DFT results

## low-density a-InGaZnO4 (ρ = 5.53 g/cm³), Zn atom (bonded to 4 O; 3.83 Å from the defect) at interstitial H (charge -1; as a hydroxyl; nearest metals Ga at 2.4 Å, Zn at 2.5 Å, In at 3.1 Å, Ga at 3.4 Å and Zn at 3.6 Å)
HSE06 on r2SCAN geometries results
remark: such values missed their lab check; a learned potential made the glass; metals trap two of the electrons, and in HSE06 such forms are almost never as stable as charge +1; includes a lasting rearrangement of the glass
C_Q(⁶⁷Zn): 16.7 MHz